Simulation summary

| Compound | Space group | Method | Phonon thermal conductivity κ_ph in the direction where it is highest, from the Boltzmann equation with r2SCAN at 300 K [W/mK] |
|---|---|---|---|
| ZrSn2O6 | P42/mnm | DFT-r2SCAN | 29.79 |
| SrCa2Y6O12 | P-6 | DFT-r2SCAN | 2.87 |